First-principles data

Si dangling bond (backed by one Ge, one O and one Si) with added Cl near the interface of SiO2 on Si0.5Ge0.5(001) strained to Si, distance from interface 2 into the Si$_{0.5}$Ge$_{0.5}$: 0.7 Å
functional: r²SCAN
remark: one site in one model; the site was built around H, so may be tight; a lower structure may be missing; not checked against measurements
Cl binding energy at fixed charge state q = 0 (free-atom reference, positive = bound): 2.83 eV
binding energy relative to an isolated Cl atom (positive if bound) with the Fermi level at the valence band maximum of Si$_{0.5}$Ge$_{0.5}$: 2.83 eV
Cl binding energy relative to the gas-phase atom (positive when bound, E$_{F}$ midway between the VBM and CBM of Si$_{0.5}$Ge$_{0.5}$): 2.83 eV
energy gain on capture of a neutral Cl atom from vacuum (Fermi level at the Si$_{0.5}$Ge$_{0.5}$ conduction-band minimum, positive if exothermic): 2.83 eV